Computed values

1. Ti + V system (two neutral atoms in free space), collision: head-on, energy: CM frame, electronic state: lowest found: scalar-relativistic PBE0 (remark: not checked against measurements) r_min(E = 1 eV) 1.501 Å, r_min(E = 3 eV) 1.427 Å, r_min(E = 10 eV) 1.295 Å, r_min(E = 30 eV) 1.120 Å, r_min(E = 100 eV) 0.894 Å, r_min(E = 300 eV) 0.691 Å
2. Cl + Rh system (two neutral atoms in free space), collision: head-on, energy: CM frame, electronic state: lowest found: scalar-relativistic ωB97M-V (remark: not checked against measurements) r_min(E = 1000 eV) 0.557 Å, r_min(E = 3000 eV) 0.3813 Å